First-principles data

Q: What does PBEsol give for In and La co-doped wurtzite AlN (16.7% and 16.7% of cation sites, respectively) (cell and ions relaxed to zero stress, single Al32In8La8N48 SQS cell) (remark: the same calculation in r2SCAN+rVV10 missed its lab check)?
A: The optical permittivity perpendicular to c is 6.11 and the optical permittivity along c is 6.23.

Q: What does r2SCAN give for w-ZnO with 4.17% Y and 2.08% compensating vacancies on the cation sublattice (cell and ions relaxed to zero stress, single Zn45Y2O48 SQS cell) (remark: the same calculation in r2SCAN+rVV10 missed its lab check)?
A: The optical permittivity perpendicular to c is 4.24 and the optical permittivity along c is 4.30.

Task: estimate the r2SCAN result for wurtzite AlN co-doped with 25% Mg and 25% Hf on the cation sublattice, with the dopants forming complete columns along the c axis (variable-cell relaxation to zero stress, Al24Mg12Hf12N48 supercell) (remark: the same calculation in r2SCAN+rVV10 missed its lab check).
Answer: optical permittivity perpendicular to c 4.89 and optical permittivity along c 5.22

Q: What does r2SCAN+rVV10 give for wurtzite Zn0.67Mg0.33O with Ga on 4.17% of the cation sites and compensating vacancies on 2.08% of the cation sites (stress-free, one quasi-random Zn29Mg16Ga2O48 cell) (remark: this method missed its lab check)?
A: The optical permittivity perpendicular to c is 3.61 and the optical permittivity along c is 3.67.

Task: estimate the r2SCAN result for Hf,C-codoped wurtzite Al0.67Sc0.33N with 8.33% of the cation sites occupied by Hf and 8.33% of the anion sites by C (cell and ions relaxed to zero stress, single Al28Sc16Hf4C4N44 SQS cell) (remark: the same calculation in r2SCAN+rVV10 missed its lab check).
Answer: optical permittivity perpendicular to c 5.47 and optical permittivity along c 5.93

Task: estimate the r2SCAN+rVV10 result for Be and Si co-doped wurtzite GaN (4.17% and 4.17% of cation sites, respectively) (cell and ions relaxed to zero stress, single Ga44Be2Si2N48 SQS cell) (remark: this method missed its lab check).
Answer: optical permittivity perpendicular to c 5.29 and optical permittivity along c 5.45